First-principles data

| compound | space group | system | functional | remark | result | experiment |
|---|---|---|---|---|---|---|
| ScAlO3 | Pm-3m | - | DFT (PBEsol) | - | hole mass (harmonic mean over directions) 0.631 m_e | - |
| InGa2Al2Sb5 | Cm, #8 | - | PET-OMAD-S (machine-learned potential) | - | bulk modulus 48 GPa | - |
| Zr3SiO8 | R-3m, #166 | - | revPBE | - | energy of formation -2.85 eV/atom | - |
| TiNbCo4 | F-43m | +1.2% biaxial strain in the (111) plane | DFT-LDA | - | density of states within about 0.2 eV of the Fermi level 1.563 states/eV per atom; largest spin moment on one atom 0.000 μB | - |
| NiAg3 | P4/mmm, #123 | - | EAM (force field) | - | lowest optical phonon at the zone centre (negative if imaginary) 84.51 cm⁻¹ | - |
| CPH6F | - | two-dimensional structure | TPSS | - | hole mass (harmonic mean over directions) 3.115 m_e | - |
| BaSrSb4O12 | P2/m, #10 | -1.5% biaxial strain in the (001) plane | MACE-MPA-0 (machine-learned potential) | - | energy relative to the unstrained cell 6.063 meV/atom; mean in-plane stress, positive in tension -4.130 GPa | - |
| MgCdZn3O5 | R3m | - | r2SCAN meta-GGA | - | volume 12.7 Å³/atom | - |
| Li3Bi | P63/mmc | - | DFT (PBEsol) | without LO-TO splitting | top optical phonon 405 cm-1 | - |
| Ir2GeSi | Pmn21 | - | SevenNet-l3i5 (machine-learned potential) | - | bulk modulus 172 GPa | - |
| GaB7N4P4 | Pmm2 | at 3 GPa | PET-OMAD-S+D3(BJ) (machine-learned potential) | - | volume 11.1 Å³/atom | - |
| Na2SiO3 | Cmc21, #36 | - | DFT (PBEsol) | - | longest distance from O to its first shell of neighbours 1.693 Å | - |
| L12 NbIr3 | - | - | PET-OMat-S (machine-learned potential) | - | bulk modulus 290 GPa | - |
| Pb2HfTiO6 | Pmm2 | - | DFT (PBEsol) | - | calculated band gap 2.32 eV | - |
| HfNbC2 | Pmmn, #59 | - | DFT (PBE) | - | lattice constant a 3.218 Å; lattice constant b 4.564 Å; lattice constant c 6.456 Å; density 10.35 g/cm³; mean distance to the nearest neighbour 2.262 Å | - |
| In2Fe2CSe | P4mm, #99 | +0.8% biaxial strain in the (001) plane | DFT (PBEsol) | - | volume 17.4 Å³/atom | - |
| Sn2GeSiO8 | P2 | - | r2SCAN meta-GGA | - | lattice constant a 4.506 Å; lattice constant b 5.445 Å; lattice constant c 4.908 Å; density 6.436 g/cm³; mean distance to the nearest neighbour 1.847 Å; β of the conventional cell 93.02 ° | - |
| In3AlN4 | Pc, #7 | - | DFT (PBEsol) | - | hole mass (harmonic mean over directions) 0.248 m_e | - |
| SrSi2 | P4332, #212 | - | r2SCAN meta-GGA | - | bulk modulus 63 GPa | bulk modulus = 50.3 GPa (SrSi2 type) |
| Bi3Cu3Sn2 | Pmm2, #25 | - | DFT (PBEsol) | - | density 9.667 g/cm³; mean distance to the nearest neighbour 2.682 Å; lattice constant a 3.757 Å; lattice constant b 8.389 Å; lattice constant c 5.751 Å; mean distance from the Bi site to its 12 nearest neighbours 3.297 Å | - |
| Pb2TiRuO6 | Pmm2 | on the lattice of Ba2TiRuO6 | DFT (PBE) | - | density of states within about 0.2 eV of the Fermi level 0.359 states/eV per atom | - |
| AlBN2 | P3m1, #156 | -0.8% biaxial strain in the (0001) plane | SCAN | - | energy relative to the unstrained cell 2.159 meV/atom; mean in-plane stress, positive in tension -4.864 GPa | - |
| rhombohedral In2O3 | - | - | DFT (PBEsol) | - | lattice constant a 5.518 Å; lattice constant c 14.55 Å; density 7.209 g/cm³; mean distance to the nearest neighbour 2.133 Å | a = 5.487, c = 14.51 Å (α, corundum), density = 7.311 g/cm³ (hexagonal) |
| Al4TeSe2S | P3m1, #156 | on the lattice of Ga4TeSe2S | HSE06@PBE | - | calculated band gap 1.36 eV | - |
| SrLaGaO4 | I4mm | on the lattice of SrLaAlO4 | r2SCAN+rVV10 | - | calculated band gap 3.63 eV | - |
| 2H-CuAlO2 | P63/mmc | -4.5% uniaxial strain along [0001], other dimensions held | CHGNet 0.3.0 (machine-learned potential) | - | lowest optical phonon at the zone centre (negative if imaginary) -26.48 cm⁻¹ | - |
| LaIr3 | R-3m | +1% uniaxial strain along [1-100] | MACE-MPA-0 (machine-learned potential) | - | volume 18.9 Å³/atom | - |
| Sn7Si | Cm | - | DFT (PBE) | - | energy of formation 0.08 eV/atom | - |
| Hf2SnSiO8 | I-4m2, #119 | +1.5% biaxial strain in the (100) plane | r2SCAN meta-GGA | - | lattice constant c 6.474 Å; density 7.199 g/cm³; mean distance to the nearest neighbour 1.839 Å; shortest distance from Sn to its first shell of neighbours 1.924 Å; longest distance from Sn to its first shell of neighbours 1.925 Å; strain normal to the (100) plane -1.278 % | - |
| Ti3Nb2N5 | R-3m, #166 | - | DFT (PBE) | - | lattice constant a 3.041 Å; lattice constant c 37.76 Å; density 6.582 g/cm³; mean distance to the nearest neighbour 2.149 Å | - |
| moncheite (PtTe2) | - | - | DFT-LDA | - | density of states within about 0.2 eV of the Fermi level 0.414 states/eV per atom; mean Fermi velocity 5.952 10⁵ m/s | - |
| MgZnO2 | R-3m, #166 | - | GW (G0W0 from PBE) | - | calculated band gap 4.19 eV | Mg0.5Zn0.5O (alloy): band gap = 4.5 eV (film, metastable solid solution) |